Calculated properties

Compound & Space group & System & Functional & Remark & Result & measured \\
\hline
6-cation-layer unsupported (110) slab of anatase TiO₂ (space group I41/amd) & - & clean slab & LDA on r2SCAN+rVV10 geometries & not checked against measurements & specific surface energy (mean of both faces) 1.37 J/m2; absolute electrostatic potential energy difference between the vacuum regions on either side of the slab 0.00 eV & - \\
isolated slab with 8 metal-atom layers built from bulk P42/nmc Hf₀.₅Zr₀.₅O₂ in the (112) orientation & - & indexed with a = 3.6 Å, b = 3.6 Å, c = 5.2 Å, Hf and Zr on alternating planes, each surface with 3 NH in place of O per 37 Å² & HSE06 on r2SCAN+rVV10 geometries & not checked against measurements & specific surface energy (mean of both faces, relative to the crystal and free NH3 and H2O at 0 K) 2.64 J/m2; total energy referenced to the monoclinic (P21/c) bulk crystal and isolated NH₃ and H₂O at T = 0 K 880.4 meV per cation; parent bulk phase energy with the monoclinic (P21/c) bulk set to zero 124.8 meV per cation & - \\
isolated slab with 6 metal-atom layers built from bulk P42/nmc ZrO₂ in the (110) orientation & - & planes indexed in a 3.6 × 3.6 × 5.2 Å lattice, strained by +1.5% along both in-plane axes, bare surfaces, constrained to retain its symmetry & r2SCAN on r2SCAN+rVV10 geometries & not checked against measurements; keeps its phase only while its symmetry is held & specific surface energy (mean of both faces, relative to the equally strained crystal) 1.97 J/m2; ΔE vs. unstrained bulk m-phase (P21/c) 650.6 meV per cation; absolute electrostatic potential energy difference between the vacuum regions on either side of the slab 0.00 eV & - \\
slab model of the orthorhombic Pca21 HfO₂ (111) surface (free-standing, 5 cation layers) & - & slab at +3% equibiaxial strain, polar axis along [001], coverage of 1 OH⁻ (positive face) and 1 H⁺ (negative face) per 48 Å² & r2SCAN+rVV10 & not checked against measurements & specific surface energy (mean of both faces, relative to the equally strained crystal and free H2O at 0 K) 1.41 J/m2; energy relative to the bulk monoclinic (P21/c) phase without strain and free H2O at 0 K 532.3 meV per cation; energy of the corresponding bulk at the same strain with respect to unstrained monoclinic (P21/c) bulk 112.7 meV per cation; energy of reaction of the pristine film with H₂O, per charge pair formed on its faces (negative if exothermic) -2.216 eV & - \\
unsupported 6-cation-layer slab model of the rutile (P42/mnm) SnO₂ (100) surface & - & equilibrium in-plane lattice, per-area values based on the as-cut area, adsorbate-free & r2SCAN on r2SCAN+rVV10 geometries & not checked against measurements & specific surface energy (mean of both faces) 1.41 J/m2; relative energy E_rel (bulk P42/mnm rutile = 0) 446.2 meV per cation; absolute electrostatic potential energy difference between the vacuum regions on either side of the slab 0.00 eV & - \\
CuAl & C2/m & (100) surface, outer planes as cut: Cu/Al/Al/Cu at depths of 0.0/0.9/1.2/1.3 Å, axes: 12.1 × 4.1 × 6.9 Å & RPBE//rev-vdW-DF2 & not checked against measurements & specific surface energy 1.40 J/m2 & - \\
CoSi2 & - & (110) surface, fluorite structure, unreconstructed, terrace ending in a whole Si-Co-Si layer, vicinal to (111), third lowest-energy edge termination in PBEsol at midway chemical potentials, whose least coordinated atom is Co with 4 neighbours, with 1 fewer Si atom per period than the crystal and its terraces would have & RPBE on rescaled PBEsol geometries & not checked against measurements & specific surface energy (chemical potentials midway between the pure elements' limits) 2.12 J/m2 & - \\
free-standing wurtzite (P6_3mc) ZnO(112̄0) slab with 10 cation layers & - & both surfaces substituted, each with 1 × (3 O → 2 N) per 29 Å² & r2SCAN on r2SCAN+rVV10 geometries & not checked against measurements & specific surface energy (mean of both faces, relative to the crystal and free NH3 and H2O at 0 K) 3.75 J/m2; energy relative to the bulk wurtzite (P63mc) phase and free NH3 and H2O at 0 K 680.3 meV per cation; reaction energy per 3 O replaced by 2 N in the bare film, consuming NH₃ and releasing H₂O (negative if favorable) 4.687 eV; absolute electrostatic potential energy difference between the vacuum regions on either side of the slab 0.01 eV & - \\
Al & Fm-3m & (100) surface, unreconstructed & RPBE on rescaled PBEsol geometries & not checked against measurements & specific surface energy 0.87 J/m2 & Al (Fm-3m): mean surface energy 1.1 J/m² (300 K, approximate) \\
free-standing (110) film of 10 cation layers cut from zinc blende (F-43m) AlN & - & bare slab, Miller indices for a 4.4 × 4.4 × 4.4 Å cell & r2SCAN+rVV10 & not checked against measurements & specific surface energy (mean of both faces) 2.75 J/m2; energy difference ΔE relative to the bulk P63mc wurtzite polymorph 509.4 meV per cation; energy of the crystal that it was cut from relative to the bulk wurtzite (P63mc) phase 47.6 meV per cation; absolute electrostatic potential energy difference between the vacuum regions on either side of the slab 0.00 eV & - \\
freestanding Al₂O₃ thin film with (001) surfaces and 7 cation layers derived from the bulk θ structure (C2/m) & - & bare slab, Miller indices for a 11.8 × 2.9 × 5.6 Å cell & one-shot HSE06 on r2SCAN+rVV10 orbitals and geometries & not checked against measurements & specific surface energy (mean of both faces) 1.75 J/m2; energy relative to the bulk α (corundum, R-3c) phase 312.5 meV per cation; energy of the crystal that it was cut from relative to the bulk α (corundum, R-3c) phase 45.1 meV per cation & - \\
IrSi & Pnma & (110) surface, outer planes as cut: Si/Ir2/Si/Si at depths of 0.0/0.5/1.0/1.4 Å, axes: 5.6 × 3.3 × 6.3 Å & rev-vdW-DF2 & not checked against measurements & specific surface energy 2.28 J/m2 & - \\